{"formula": "α-cristobalite SiO2(101) with a single-silanol density of 4.9 nm⁻²", "case": "reaction O-SiMe(OMe)2* + H2O → O-SiMe(OH)(OMe)* + MeOH (co-reactant's ligand exchange; following O-H* + SiMe(OMe)3 → O-SiMe(OMe)2* + MeOH; the grafted Si is bonded to one O of the surface), calculated in a cell of 1.63 square nanometers", "xc": "transition-state theory on RPBE//r2SCAN+rVV10", "remark": "r2SCAN+rVV10 missed its lab check on barriers; a higher saddle may lie on the way", "log_10 k(300 °C) for barrier crossing by the adsorbed reactant (k in s⁻¹)": -1.1, "log_10 k(400 °C) for barrier crossing by the adsorbed reactant (k in s⁻¹)": 0.6}
{"formula": "hydroxylated (0001) surface of α-Al2O3 with a bridging OH density of 15.3 nm⁻²", "case": "reaction W(CO)6 → W(CO)5* + CO (neutral ligand's displacement), cell cross-section 1.37 nm² parallel to the surface", "xc": "transition-state theory on ωB97M-V//r2SCAN+rVV10", "remark": "not checked against measurements; a lower path may exist", "base-10 logarithm of the rate constant (s⁻¹) at 300 °C, with the adsorbed state as the initial state": -0.4, "base-10 logarithm of the rate constant (s⁻¹) at 400 °C, with the adsorbed state as the initial state": 1.6}
{"formula": "otherwise H-terminated Si(001)-(2×1)", "case": "reaction Si3H8(g) → Si3H7* + H* (dissociative adsorption) at neighbouring atoms of two dimers in one row (bare Si and bare Si), cell cross-section 2.36 nm² parallel to the surface", "xc": "transition-state theory on r2SCAN+rVV10", "remark": "this method missed its lab check on barriers", "base-10 logarithm of the rate constant (s⁻¹) at 800 °C, with the adsorbed state as the initial state": 12.0, "base-10 logarithm of the rate constant (s⁻¹) at 1000 °C, with the adsorbed state as the initial state": 12.1}
{"formula": "bare Ge(100), with buckled dimers (p(2×2))", "case": "reaction ZnEt* → Zn* + Et* (further dissociation; following ZnEt2 → ZnEt* + Et*; the grafted Zn is bonded to one Ge of the surface), 1.28 nm² cell", "xc": "transition-state theory on RPBE//r2SCAN+rVV10", "remark": "not checked against measurements", "log10 k (k in s⁻¹) at 100 °C": 1.1, "log10 k (k in s⁻¹) at 200 °C": 3.4, "log10 k (k in s⁻¹) at 300 °C": 4.9, "log10 k (k in s⁻¹) at 400 °C": 6.0}
{"formula": "β-Si3N4(0001) functionalized with 6.0 NH2 and 6.0 NH per square nanometer", "case": "reaction N-Ti(NH2)2(NMe2)* + NH3 → N-Ti(NH2)3* + HNMe2 (co-reactant's ligand exchange; following N-H* + Ti(NMe2)4 → N-Ti(NMe2)3* + HNMe2 and then N-Ti(NMe2)3* + NH3 → N-Ti(NH2)(NMe2)2* + HNMe2 and then N-Ti(NH2)(NMe2)2* + NH3 → N-Ti(NH2)2(NMe2)* + HNMe2; the grafted Ti is bonded to one NH of the surface), calculated in a cell of 1.50 square nanometers", "xc": "transition-state theory on HSE06-D3(BJ)//r2SCAN+rVV10 with a CCSD(T) cluster correction", "remark": "r2SCAN+rVV10 missed its lab check on barriers", "log_10 k(300 °C) for barrier crossing by the adsorbed reactant (k in s⁻¹)": 4.6, "log_10 k(400 °C) for barrier crossing by the adsorbed reactant (k in s⁻¹)": 5.9}